r²SCAN+rVV10 with HSE06 band edges run on hexagonal WS₂(0001) on rhombohedral TlBiS₂(0001) (remark: this method missed its lab check) finished: conduction band discontinuity ΔEc (positive if higher in the film) = 0.27 eV
r²SCAN+rVV10 with HSE06 band edges run on orthorhombic Bi₂GeO₅(100) on pyroxene-type BiGaO₃(001) (remark: this method missed its lab check) finished: conduction band discontinuity ΔEc (positive if higher in the film) = -0.66 eV